DFT results

Within r²SCAN+rVV10, the MoSi$_2$ (101)/BaBiO$_3$ (010) interface (remark: this method failed a lab check: work of separation) is found to have a work per unit area to separate the interface into two free surfaces of 2.48 J/m2.

Within r²SCAN+rVV10, the Mg (0001)/Bi$_2$Ir$_2$O$_7$ (111) interface is found to have a work per unit area to separate the interface into two free surfaces of 3.03 J/m2, a minimum atom–atom distance between film and substrate of 1.93 Å and a work function of Mg minus that of Bi$_2$Ir$_2$O$_7$ of -1.89 eV.

Ir(111) on Li3PO4(010) (lithiophosphate structure) was studied in r²SCAN+rVV10 (remark: this method failed a lab check: a work of adhesion's change between two substrates), where its reversible work per unit area to separate the interface into two free surfaces equals 0.750 J/m2, its min(W$_{sep}$, 2γ_metal) equals 0.746 J/m2 and its Young contact angle θ$_Y$ equals 138 degrees.

Within r²SCAN+rVV10, Bi2Te2S on SnS2 is found to have an interlayer binding energy of 13.0 meV/Å^2, a van der Waals gap of 3.56 Å and a potential step due to the interface dipole of -0.0726 eV.